At the GGA-PBEsol level, Be2HgCdS4 in P3m1 (-0.75% [0001] uniaxial strain) shows a mean transverse strain of 0.283 %.

At the GGA-PBEsol level, Mo2W in P-3m1 (+2.4% [0001] uniaxial strain) shows a mean transverse strain of -0.773 %.

According to PBE+D3(BJ), MoWS2Se2 in P-6m2 (-0.5% [1-100] uniaxial strain) has a mean transverse strain of 0.086 %.

According to r²SCAN, Cd4ZnSe5 in I-4m2 (+0.8% uniaxial strain along [001]) has a mean transverse strain of -0.333 %.

According to GGA-PBE, NbAlPb2O6 in P4/mmm (+1% [110] uniaxial strain) has a mean transverse strain of -0.272 %.

At the GGA-PBE level, GaTi2 in P6_3/mmc (-1% [11-20] uniaxial strain) shows a mean transverse strain of 0.322 %.

According to GGA-PBEsol, α-cristobalite SiO2 in P4_12_12 (+1% [110] uniaxial strain) has a mean transverse strain of 0.077 %.

According to GGA-PBE, Al2CuCo in P4/mmm (-1.5% [001] uniaxial strain) has a mean transverse strain of 0.594 %.

According to GGA-PBEsol, tetragonal BaFe2As2 in I4/mmm (+0.8% uniaxial strain along [001]) has a mean transverse strain of -0.252 %.

At the GGA-PBE level, NaFe2O3 in P-3m1 (+0.75% uniaxial strain along [1-100]) (remark: not the ground state) shows a mean transverse strain of -0.210 %.

According to GGA-PBEsol, GaInAsSb in R3m (-0.75% [11-20] uniaxial strain) has a mean transverse strain of 0.203 %.

At the GGA-PBE level, LiFeC2O6 in R32 (+0.75% uniaxial strain along [0001]) shows a mean transverse strain of -0.064 %.

At the GGA-PBEsol level, NiO in R-3m (-1.2% [0001] uniaxial strain) shows a mean transverse strain of 0.458 %.

According to GGA-PBE, Ge in P43212 (+1.5% uniaxial strain along [110]) has a mean transverse strain of -0.391 %.

At the GGA-PBE level, Pt3Cu in Pmmm (-2.4% uniaxial strain along [001]) (remark: doubtful) shows a mean transverse strain of 0.861 %.

At the GGA-PBE level, Ta3AlC2 in P63/mmc (+1% uniaxial strain along [1-100]) shows a mean transverse strain of -0.230 %.

According to GGA-PBE, Cu2CaSrSb2 in P-3m1 (-1% [0001] uniaxial strain) has a mean transverse strain of 0.149 %.

At the LDA level, Al3GaP3As in R3m (+1.2% [0001] uniaxial strain) shows a mean transverse strain of -0.243 %.

At the GGA-PBEsol level, MoHfN2 in P-6m2 (+0.8% [1-100] uniaxial strain) shows a mean transverse strain of -0.324 %.

According to GGA-PBEsol, AlN (-0.75% [11-20] uniaxial strain) has a mean transverse strain of 0.189 %.

According to r²SCAN, SrZn2Sb2 in P-3m1 (+3% uniaxial strain along [11-20]) has a mean transverse strain of -0.729 %.

At the LDA level, Pt2CuAl in P4/mmm (+1.5% uniaxial strain along [110]) shows a mean transverse strain of -0.502 %.

According to GGA-PBEsol, Sn3N4 in P31c (+2.4% [1-100] uniaxial strain) has a mean transverse strain of -0.784 %.

According to GGA-PBE, CoNiSi4 in R-3m (-2.4% uniaxial strain along [0001]) has a mean transverse strain of 0.592 %.

According to GGA-PBEsol, TlPO3 in P-42_1c (+0.5% [001] uniaxial strain) has a mean transverse strain of -0.148 %.

According to GGA-PBEsol, MoGeSi in I4mm (+0.75% [001] uniaxial strain) has a mean transverse strain of -0.142 %.

According to GGA-PBE, AlScO3 in R3c (+3.6% [11-20] uniaxial strain) has a mean transverse strain of -1.020 %.

At the GGA-PBE level, CoCu5Sn6 in P-3m1 (-2% uniaxial strain along [1-100]) shows a mean transverse strain of 0.726 %.

According to GGA-PBEsol, ordered Cd0.75Zn0.25Se in P3m1 (+4.5% [11-20] uniaxial strain) has a mean transverse strain of -1.628 %.

At the GGA-PBEsol level, TaCrMo2N4 in P-6m2 (-1.5% uniaxial strain along [11-20]) shows a mean transverse strain of 0.344 %.

According to GGA-PBE, Ti4CN3 in P4/mmm (-2% [001] uniaxial strain) has a mean transverse strain of 0.409 %.

According to GGA-PBEsol, NbMoN2 in P-3m1 (-1% uniaxial strain along [0001]) has a mean transverse strain of 0.255 %.